We ran MS-B86bl on Ruddlesden-Popper Sr2TiO4 (100) (5.8 Å slab) and found that its ionization energy is 3.56 eV.
We ran r2SCAN meta-GGA on the (010) surface of ScIn2GaN4 [Cm] (6.4 Å film) and found that its ionization energy is 4.54 eV.
We ran WC on the (010) surface of Ba2GaSnAs [P21/m] (4.6 Å film) and found that its ionization energy is 3.17 eV.
When v_Se[0] in a sheet of PdSeO3 (40-atom supercell) is calculated with HSE06 hybrid DFT (remark: doubtful), the ionization energy is 6.44 eV.
We ran optB86b-vdW on monoclinic CdHgZnSe3 (010) [No. 8] (6.3 Å slab) and found that its ionization energy is 5.64 eV.
When the (100) surface of Cs2UO4 [I4/mmm] (4.4 Å film) is calculated with r2SCAN+D3(BJ)-ATM, the ionization energy is 3.79 eV.
When tetragonal Na2CdSiSe4 (100) [No. 82] (16.7 Å slab) is calculated with DFT (PBEsol), the ionization energy is 5.62 eV.
We ran TM on a two-dimensional structure of monoclinic BiTe2 [No. 12] (layer count 1) and found that its ionization energy is 4.93 eV.